gas-phase reaction BiEtCl2 → BiCl2 + Et | a collision-limit estimate on CCSD(T)//PBE0-D3(BJ) (remark: not checked against measurements) | upper bound on log10(k∞/s⁻¹) at 200 °C -3.0 | upper bound on log10(k∞/s⁻¹) at 300 °C 0.9 | upper bound on log10(k∞/s⁻¹) at 400 °C 3.7
the gas-phase reaction PMe2(NCO) → PMe2 + NCO | a collision-limit estimate on ωB97M-V//PBE0-D3(BJ) (remark: not checked against measurements) | upper bound on log10(k∞/s⁻¹) at 200 °C -23.4 | upper bound on log10(k∞/s⁻¹) at 300 °C -16.1 | upper bound on log10(k∞/s⁻¹) at 400 °C -11.0
gas-phase reaction Ru(thd)3 → Ru(thd)2 + thd, thd: 2,2,6,6-tetramethyl-3,5-heptanedionato | a collision-limit estimate on ωB97M-V//PBE0-D3(BJ) (remark: not checked against measurements) | upper bound on log10(k∞/s⁻¹) at 200 °C -15.7 | upper bound on log10(k∞/s⁻¹) at 300 °C -9.0 | upper bound on log10(k∞/s⁻¹) at 400 °C -4.3
gas-phase reaction SiCl3(OH) → SiCl2(OH) + Cl | a collision-limit estimate on CCSD(T)//PBE0-D3(BJ) (remark: not checked against measurements) | upper bound on log10(k∞/s⁻¹) at 200 °C -33.7 | upper bound on log10(k∞/s⁻¹) at 300 °C -24.8 | upper bound on log10(k∞/s⁻¹) at 400 °C -18.5
gas-phase reaction Ti(NMe2)3(acac) → Ti(NMe2)3 + acac, acac: acetylacetonato | a collision-limit estimate on PBE0-D3(BJ) (remark: not checked against measurements) | upper bound on log10(k∞/s⁻¹) at 200 °C -24.9 | upper bound on log10(k∞/s⁻¹) at 300 °C -16.9 | upper bound on log10(k∞/s⁻¹) at 400 °C -11.3
gas-phase reaction GaMe2(OAc) → GaMe2 + OAc | a collision-limit estimate on ωB97M-V//PBE0-D3(BJ) (remark: not checked against measurements) | upper bound on log10(k∞/s⁻¹) at 200 °C -34.8 | upper bound on log10(k∞/s⁻¹) at 300 °C -25.3 | upper bound on log10(k∞/s⁻¹) at 400 °C -18.6
gas-phase reaction TaMe4 → TaMe3 + Me | a collision-limit estimate on PBE0-D3(BJ) (remark: not checked against measurements; a ground state's spin is unsure) | upper bound on log10(k∞/s⁻¹) at 200 °C -15.1 | upper bound on log10(k∞/s⁻¹) at 300 °C -9.3 | upper bound on log10(k∞/s⁻¹) at 400 °C -5.2
gas-phase reaction SiH2(NHMe2) → SiH2 + HNMe2 | a collision-limit estimate on ωB97M(2)//PBE0-D3(BJ) (remark: not checked against measurements) | upper bound on log10(k∞/s⁻¹) at 200 °C 2.3 | upper bound on log10(k∞/s⁻¹) at 300 °C 5.0 | upper bound on log10(k∞/s⁻¹) at 400 °C 6.9
gas-phase reaction BiMe2(NHtBu) → BiMe2 + NHtBu | a collision-limit estimate on CCSD(T)//PBE0-D3(BJ) (remark: not checked against measurements) | upper bound on log10(k∞/s⁻¹) at 200 °C -4.2 | upper bound on log10(k∞/s⁻¹) at 300 °C -0.1 | upper bound on log10(k∞/s⁻¹) at 400 °C 2.8
gas-phase reaction ZrCl2(NH2)2 → ZrCl2(NH2) + NH2 | a collision-limit estimate on PBE0-D3(BJ) (remark: not checked against measurements) | upper bound on log10(k∞/s⁻¹) at 200 °C -26.6 | upper bound on log10(k∞/s⁻¹) at 300 °C -18.9 | upper bound on log10(k∞/s⁻¹) at 400 °C -13.5
gas-phase reaction Y(dmae)3 → Y(dmae)2 + dmae, dmae: 2-dimethylaminoethoxo | a collision-limit estimate on ωB97M(2)//PBE0-D3(BJ) (remark: not checked against measurements; the functionals disagree widely) | upper bound on log10(k∞/s⁻¹) at 200 °C -37.8 | upper bound on log10(k∞/s⁻¹) at 300 °C -27.4 | upper bound on log10(k∞/s⁻¹) at 400 °C -20.2
gas-phase reaction BCl3(SMe2) → BCl3 + Me2S | a collision-limit estimate on ωB97M(2)//PBE0-D3(BJ) (remark: not checked against measurements) | upper bound on log10(k∞/s⁻¹) at 200 °C 11.1 | upper bound on log10(k∞/s⁻¹) at 300 °C 12.3
the gas-phase reaction AlH2(SiH3) → AlH(SiH3) + H | a collision-limit estimate on CCSD(T)//PBE0-D3(BJ) (remark: not checked against measurements) | upper bound on log10(k∞/s⁻¹) at 200 °C -21.9 | upper bound on log10(k∞/s⁻¹) at 300 °C -15.3 | upper bound on log10(k∞/s⁻¹) at 400 °C -10.6
gas-phase reaction Hf(GeH3)(NMe2)3 → Hf(NMe2)3 + GeH3 | a collision-limit estimate on ωB97M(2)//PBE0-D3(BJ) (remark: not checked against measurements) | upper bound on log10(k∞/s⁻¹) at 200 °C -15.5 | upper bound on log10(k∞/s⁻¹) at 300 °C -9.5 | upper bound on log10(k∞/s⁻¹) at 400 °C -5.4
gas-phase reaction Sn(hmds)2 → Sn(hmds) + hmds, hmds: bis(trimethylsilyl)amido | a collision-limit estimate on r2SCAN-D4//PBE0-D3(BJ) (remark: not checked against measurements) | upper bound on log10(k∞/s⁻¹) at 200 °C -11.0 | upper bound on log10(k∞/s⁻¹) at 300 °C -5.1 | upper bound on log10(k∞/s⁻¹) at 400 °C -1.0
the gas-phase reaction LaCp3(NMe3) → LaCp3 + NMe3 | a collision-limit estimate on PBE0-D3(BJ) (remark: not checked against measurements; at the collision or kT/h limit) | upper bound on log10(k∞/s⁻¹) at 400 °C 13.1
the gas-phase reaction Si(NEt2)(OMe)3 → Si(NEt2)(OMe)2 + OMe | a collision-limit estimate on CCSD(T)//PBE0-D3(BJ) (remark: not checked against measurements) | upper bound on log10(k∞/s⁻¹) at 200 °C -37.6 | upper bound on log10(k∞/s⁻¹) at 300 °C -27.6 | upper bound on log10(k∞/s⁻¹) at 400 °C -20.6
gas-phase reaction ReI6 → ReI5 + I | a collision-limit estimate on ωB97M(2)//PBE0-D3(BJ) (remark: not checked against measurements; the functionals disagree widely; a species has a lower, rearranged form; at the collision or kT/h limit) | upper bound on log10(k∞/s⁻¹) at 200 °C 13.0 | upper bound on log10(k∞/s⁻¹) at 300 °C 13.1 | upper bound on log10(k∞/s⁻¹) at 400 °C 13.1
gas-phase reaction Si5H12 → Si(SiH3)3 + SiH3 | a collision-limit estimate on ωB97M-V//PBE0-D3(BJ) (remark: not checked against measurements) | upper bound on log10(k∞/s⁻¹) at 200 °C -14.9 | upper bound on log10(k∞/s⁻¹) at 300 °C -9.0 | upper bound on log10(k∞/s⁻¹) at 400 °C -4.8
the gas-phase reaction HfCpCl3 → HfCpCl2 + Cl | a collision-limit estimate on PBE0-D3(BJ) (remark: not checked against measurements) | upper bound on log10(k∞/s⁻¹) at 200 °C -35.4 | upper bound on log10(k∞/s⁻¹) at 300 °C -26.1 | upper bound on log10(k∞/s⁻¹) at 400 °C -19.6
the gas-phase reaction GaMe3 → GaMe2 + Me | a collision-limit estimate on PBE0-D3(BJ) (remark: not checked against measurements) | upper bound on log10(k∞/s⁻¹) at 200 °C -15.7 | upper bound on log10(k∞/s⁻¹) at 300 °C -9.8 | upper bound on log10(k∞/s⁻¹) at 400 °C -5.6
gas-phase reaction ZnH(OMe) → Zn(OMe) + H | a collision-limit estimate on CCSD(T)//PBE0-D3(BJ) (remark: not checked against measurements) | upper bound on log10(k∞/s⁻¹) at 200 °C -21.6 | upper bound on log10(k∞/s⁻¹) at 300 °C -15.0 | upper bound on log10(k∞/s⁻¹) at 400 °C -10.3
gas-phase reaction NbMeCl4 → NbCl4 + Me | a collision-limit estimate on ωB97M(2)//PBE0-D3(BJ) (remark: not checked against measurements) | upper bound on log10(k∞/s⁻¹) at 200 °C -0.3 | upper bound on log10(k∞/s⁻¹) at 300 °C 2.9 | upper bound on log10(k∞/s⁻¹) at 400 °C 5.1
gas-phase reaction SnH3(OMe) → SnH2(OMe) + H | a collision-limit estimate on CCSD(T)//PBE0-D3(BJ) (remark: not checked against measurements) | upper bound on log10(k∞/s⁻¹) at 200 °C -17.6 | upper bound on log10(k∞/s⁻¹) at 300 °C -11.6 | upper bound on log10(k∞/s⁻¹) at 400 °C -7.3
gas-phase reaction Si3H8 → SiH(SiH3)2 + H | a collision-limit estimate on PBE0-D3(BJ) (remark: not checked against measurements) | upper bound on log10(k∞/s⁻¹) at 200 °C -20.8 | upper bound on log10(k∞/s⁻¹) at 300 °C -14.2 | upper bound on log10(k∞/s⁻¹) at 400 °C -9.6
gas-phase reaction SiMe3(GeH3) → SiMe3 + GeH3 | a collision-limit estimate on PBE0-D3(BJ) (remark: not checked against measurements) | upper bound on log10(k∞/s⁻¹) at 200 °C -15.4 | upper bound on log10(k∞/s⁻¹) at 300 °C -9.6 | upper bound on log10(k∞/s⁻¹) at 400 °C -5.5
the gas-phase reaction Li(iPrCp) → Li + iPrCp | a collision-limit estimate on ωB97M(2)//PBE0-D3(BJ) (remark: not checked against measurements) | upper bound on log10(k∞/s⁻¹) at 200 °C -20.9 | upper bound on log10(k∞/s⁻¹) at 300 °C -14.3 | upper bound on log10(k∞/s⁻¹) at 400 °C -9.6
gas-phase reaction CaI2 → CaI + I | a collision-limit estimate on ωB97M-V//PBE0-D3(BJ) (remark: not checked against measurements) | upper bound on log10(k∞/s⁻¹) at 200 °C -22.7 | upper bound on log10(k∞/s⁻¹) at 300 °C -15.9 | upper bound on log10(k∞/s⁻¹) at 400 °C -11.1
gas-phase reaction Pd(hfac)2 → Pd(hfac) + hfac, hfac: hexafluoroacetylacetonato | a collision-limit estimate on r2SCAN-D4//PBE0-D3(BJ) (remark: not checked against measurements; the functionals disagree widely) | upper bound on log10(k∞/s⁻¹) at 200 °C -18.7 | upper bound on log10(k∞/s⁻¹) at 300 °C -11.4 | upper bound on log10(k∞/s⁻¹) at 400 °C -6.3
gas-phase reaction As(nPr)Cl2 → AsCl2 + nPr | a collision-limit estimate on ωB97M(2)//PBE0-D3(BJ) (remark: not checked against measurements) | upper bound on log10(k∞/s⁻¹) at 200 °C -9.1 | upper bound on log10(k∞/s⁻¹) at 300 °C -4.0 | upper bound on log10(k∞/s⁻¹) at 400 °C -0.5
gas-phase reaction CoCp(CO)(CNMe) → CoCp(CO) + CNMe, CNMe: methyl isocyanide | a collision-limit estimate on CCSD(T)//PBE0-D3(BJ) (remark: not checked against measurements; a large T1 diagnostic) | upper bound on log10(k∞/s⁻¹) at 200 °C -2.0 | upper bound on log10(k∞/s⁻¹) at 300 °C 1.6 | upper bound on log10(k∞/s⁻¹) at 400 °C 4.0
gas-phase reaction WO2(OiPr)2 → WO2(OiPr) + OiPr | a collision-limit estimate on CCSD(T)//PBE0-D3(BJ) (remark: not checked against measurements) | upper bound on log10(k∞/s⁻¹) at 200 °C -30.4 | upper bound on log10(k∞/s⁻¹) at 300 °C -21.5 | upper bound on log10(k∞/s⁻¹) at 400 °C -15.2